trigonal Re3Si2Te6 (P-31c, no. 163) by PET-OMat-S (machine-learned potential) => softest optical mode frequency at q = 0 (negative if unstable) 46.05 cm⁻¹
orthorhombic BaCoRh4P2 (Immm, no. 71) by PET-OMat-S (machine-learned potential) => softest optical mode frequency at q = 0 (negative if unstable) 68.73 cm⁻¹
cubic PaRu2In (Fm-3m, no. 225), -0.8% (001) biaxial strain by PBEsol => softest optical mode frequency at q = 0 (negative if unstable) 99.25 cm⁻¹
orthorhombic C18Br6 (Fdd2, no. 43), at a pressure of 4.5 GPa by rVV10 => softest optical mode frequency at q = 0 (negative if unstable) 23.39 cm⁻¹
AlMnPd6 (P4/mmm) by MACE-MPA-0 (machine-learned potential) => softest optical mode frequency at q = 0 (negative if unstable) 43.10 cm⁻¹
orthorhombic TiSSe (I212121, no. 24) by PBEsol => softest optical mode frequency at q = 0 (negative if unstable) 52.57 cm⁻¹, average high-frequency dielectric constant 8.738, orientationally averaged refractive index in the long-wavelength limit 2.956
tetragonal NbZn2Al (P4/mmm, no. 123) by PBEsol => softest optical mode frequency at q = 0 (negative if unstable) 156.5 cm⁻¹
SrLaRu2Pb2 (P4mm) by HSE06 => softest optical mode frequency at q = 0 (negative if unstable) 65.09 cm⁻¹
tetragonal AgAlPbO4 (I-4, no. 82) by MACE-MPA-0 (machine-learned potential) => softest optical mode frequency at q = 0 (negative if unstable) 35.87 cm⁻¹
SiZr3SnO10 (R3m) by MACE-MPA-0 (machine-learned potential) => softest optical mode frequency at q = 0 (negative if unstable) -314.0 cm⁻¹
TlVN2 (Fd-3m) by B3LYP => softest optical mode frequency at q = 0 (negative if unstable) -93.97 cm⁻¹
triclinic C26H18Se2 (P-1, no. 2), at a pressure of 2 GPa by HSE06+D3(BJ) (remark: doubtful: the cell isn't fully relaxed) => softest optical mode frequency at q = 0 (negative if unstable) 41.57 cm⁻¹
Zr5Al2C2N (R-3m) by PET-OMat-S (machine-learned potential) => softest optical mode frequency at q = 0 (negative if unstable) 59.87 cm⁻¹
cubic BaPbTaNbO6 (F-43m, no. 216) by MACE-MPA-0 (machine-learned potential) => softest optical mode frequency at q = 0 (negative if unstable) 51.50 cm⁻¹
cubic NiSeTe (P213, no. 198) by PBEsol => softest optical mode frequency at q = 0 (negative if unstable) 83.52 cm⁻¹, spectral reflectance at 589 nm 65.02 %, n at 589 nm 2.794, absorption index k at 589 nm 4.190, n at 193 nm 1.685, absorption index k at 193 nm 1.689
Ca2CdZnSe4 (I-42m) by PET-OMat-S (machine-learned potential) => softest optical mode frequency at q = 0 (negative if unstable) 52.78 cm⁻¹